First-principles data

[r²SCAN] Li2AcInO4 (I-42m): ab-plane hole mass = 3.7 m_0, c-axis hole mass m_h,c = 4.1 m_0
[r²SCAN+rVV10] FrMgI3 (P63/mmc): ab-plane hole mass = 0.96 m_0, c-axis hole mass m_h,c = 1.6 m_0
[r²SCAN+rVV10] monoclinic Tl₂HgBr₈ (C2/m): hole effective mass along b = 0.75 m_0, effective mass of holes in a direction inclined at 24° to [101̄] = 4.2 m_0, effective mass of holes in a direction inclined at 16° to [101] = 21 m_0
[r²SCAN] monoclinic Na₂Ru₂O₇ (C2/m): m_h* (5° from a) = 3.3 m_0, hole effective mass along b = 12 m_0, m* of holes at 5° from the normal to (001) = 16 m_0
[r²SCAN] orthorhombic Pb₂(CO₃)F₂ (Pbcn): hole effective mass along b = 1.6 m_0, m*_h,a = 2.2 m_0, c-axis hole mass m_h,c = 3.8 m_0
[r²SCAN] orthorhombic Pu(PO₄)F (Pnma): hole effective mass along b = 1.2 m_0, c-axis hole mass m_h,c = 6.2 m_0, m*_h,a = 9.2 m_0
[r²SCAN] orthorhombic ordered Rb₀.₅Li₀.₅DyO₂ (Cmcm): c-axis hole mass m_h,c = 2.6 m_0, m*_h,a = 5.2 m_0, hole effective mass along b = 21 m_0
[r²SCAN] Nb2Co2GaSb (I-42d): ab-plane hole mass = 0.54 m_0, c-axis hole mass m_h,c = 1.5 m_0
[r²SCAN+rVV10] orthorhombic BaSr₂SnS₄ (Imma): m*_h,a = 0.67 m_0, hole effective mass along b = 1.1 m_0, c-axis hole mass m_h,c = 2.9 m_0
[r²SCAN+rVV10] orthorhombic RbGe₂Cl₅ (Cmcm): m*_h,a = 0.19 m_0, c-axis hole mass m_h,c = 5.2 m_0, hole effective mass along b = 46 m_0
[r²SCAN] monoclinic Na₃AlB₄O₉ (P2₁/m): hole effective mass along b = 2.2 m_0, m*_h,a = 28 m_0
[r²SCAN] monoclinic Cs₃Rb₂KF₆ (C2/m): hole effective mass along [101̄] = 3.1 m_0, hole effective mass along b = 7.2 m_0, hole effective mass along [101] = 8.2 m_0
[r²SCAN] monoclinic K₂CaPu₃O₁₂ (C2/m): hole effective mass along b = 31 m_0, m_h at 12° to [001] = 33 m_0
[r²SCAN+rVV10] rhombohedral KNa₂BiBr₆ (R3): ab-plane hole mass = 5.6 m_0, c-axis hole mass m_h,c = 5.6 m_0
[r²SCAN+rVV10] monoclinic C₁₂H₂₀O₅ (C2): m*_h,a = 1.9 m_0, hole effective mass along b = 15 m_0, out-of-plane hole effective mass (⊥ ab) = 45 m_0
[r²SCAN] orthorhombic Au₂S (gold(I) sulfide) (Cmcm): m*_h,a = 0.39 m_0, hole effective mass along b = 0.84 m_0, c-axis hole mass m_h,c = 3.1 m_0
[r²SCAN+rVV10] La3BiSe6 (Cmc21): m*_h,a = 0.93 m_0, c-axis hole mass m_h,c = 2.5 m_0, hole effective mass along b = 9.9 m_0
[r²SCAN] orthorhombic RbBaZnF₆ (Imma): hole effective mass along b = 1.9 m_0
[r²SCAN] tetragonal NaDyO₂ (I4₁/amd): ab-plane hole mass = 0.66 m_0
[r²SCAN+rVV10] Pb3Se2Cl2 (C2/m): hole effective mass along b = 0.20 m_0, m*_h,a = 0.54 m_0, out-of-plane hole effective mass (⊥ ab) = 5.1 m_0
[r²SCAN+rVV10] KLa2CuSe4 (Cmcm): m*_h,a = 0.58 m_0, c-axis hole mass m_h,c = 2.2 m_0, hole effective mass along b = 10 m_0
[r²SCAN+rVV10] tetragonal Tl₂ZnSiTe₄ (I4̄2m): ab-plane hole mass = 0.38 m_0, c-axis hole mass m_h,c = 3.5 m_0
[r²SCAN+rVV10] triclinic C₁₈H₁₇NO (P1̄): m_h at 8° to [001] = 5.5 m_0, m* of holes at 9° from the normal to (100) = 11 m_0, m_h* (3° from b*) = 31 m_0
[r²SCAN] triclinic PtAuF₆ (P1̄): effective mass of holes in a direction inclined at 17° to [111] = 6.8 m_0, effective mass of holes in a direction inclined at 26° to [011̄] = 8.0 m_0, m* of holes at 25° from the normal to (100) = 12 m_0
[r²SCAN] rhombohedral BaHf(BO₃)₂ (R3̄c): ab-plane hole mass = 2.8 m_0, c-axis hole mass m_h,c = 6.2 m_0
[r²SCAN+rVV10] Hg2SiTe4 (I-42m): ab-plane hole mass = 0.52 m_0, c-axis hole mass m_h,c = 0.58 m_0
[r²SCAN+rVV10] rhombohedral ordered Cs₀.₅K₀.₅GaCl₄ (R3̄): ab-plane hole mass = 12 m_0, c-axis hole mass m_h,c = 10 m_0
[r²SCAN+rVV10] C3H3N3O2 (P21/c): m_h* (9° from a) = 2.4 m_0, hole effective mass along b = 4.4 m_0, m* of holes at 9° from the normal to (001) = 4.6 m_0
[r²SCAN] Cs2Pa3IrO12 (C2/m): m*_h,a = 6.0 m_0, hole effective mass along b = 8.7 m_0
[r²SCAN] tetragonal Ba₂AlO₃F (P4/nmm): ab-plane hole mass = 0.97 m_0
[r²SCAN+rVV10] C16H10Cu3N7S3 (P1): m_h* (13° from a) = 0.88 m_0, m* of holes at 13° from the normal to (001) = 1.9 m_0
[r²SCAN+rVV10] monoclinic BaAs₂P (C2/m): hole effective mass along b = 0.28 m_0, m_h* (5° from a) = 0.78 m_0, m* of holes at 5° from the normal to (001) = 2.8 m_0